Calculated properties

| Crystal | Space group | Method | Bulk modulus B<sub>0</sub> [GPa] |
|---|---|---|---|
| MgCoO(PO4) | P-1 | r²SCAN+U | 130 |
| CaAgAl2 | R-3m | r2SCAN meta-GGA | 70 |
| RuFeBa<sub>4</sub>O<sub>8</sub> | Cmmm | r²SCAN+U | 108 |
| YFeTeO6 | P-31c | r²SCAN+U | 156 |
| Ca3PdIn3Ge2 | P-62m | r2SCAN meta-GGA | 62 |
| Al<sub>3</sub>CuMg<sub>2</sub> | P6<sub>3</sub>/mmc | r2SCAN meta-GGA | 79 |
| C<sub>4</sub>H<sub>4</sub>Mn<sub>3</sub>O<sub>10</sub>P<sub>2</sub> | P-1 | r²SCAN+U+rVV10 | 50 |
| Al<sub>6</sub>Ni<sub>6</sub>Y | Immm | r2SCAN meta-GGA | 152 |